First-principles data

r2SCAN meta-GGA run on Co₅Ga₂Y₂ (R-3m, #166) finished: bulk modulus = 121 GPa
r2SCAN meta-GGA run on BaF₅OV (Pbcm, #57) finished: bulk modulus = 33 GPa
r2SCAN meta-GGA run on Sc₃Sn (P6₃/mmc, #194) finished: bulk modulus = 72 GPa
r²SCAN+rVV10 run on La₆PdSe₅ (C2/m, #12) finished: bulk modulus = 72 GPa
r2SCAN meta-GGA run on Ni₂ScSn (P6₃/mmc, #194) finished: bulk modulus = 137 GPa
r2SCAN meta-GGA run on Mn₄Sb₃Sn (P-6m2, #187) finished: bulk modulus = 55 GPa
r2SCAN meta-GGA run on Ag₃Ca₄Sn (R-3m, #166) finished: bulk modulus = 41 GPa
r2SCAN meta-GGA run on SSc₆Se₃Si₂ (C2/m, #12) finished: bulk modulus = 86 GPa
r2SCAN meta-GGA run on Au₃Ba₂Ga₄In (P-4m2, #115) finished: bulk modulus = 65 GPa
r2SCAN meta-GGA run on BaCuO₆Si₂ (I4/mmm, #139) finished: bulk modulus = 86 GPa
r2SCAN meta-GGA run on HoO₆RhSr₃ (R-3c, #167) finished: bulk modulus = 119 GPa
r2SCAN meta-GGA run on Cr₂GaV₆ (C2/m, #12) finished: bulk modulus = 121 GPa
r2SCAN meta-GGA run on CoGaMgRh (F-43m, #216) finished: bulk modulus = 137 GPa
r2SCAN meta-GGA run on S₂Ti₅ (C2/c, #15) finished: bulk modulus = 144 GPa
r2SCAN meta-GGA run on CoHfInTi (P4mm, #99) finished: bulk modulus = 123 GPa
r2SCAN meta-GGA run on Ca₂CuN (Cmcm, #63) finished: bulk modulus = 55 GPa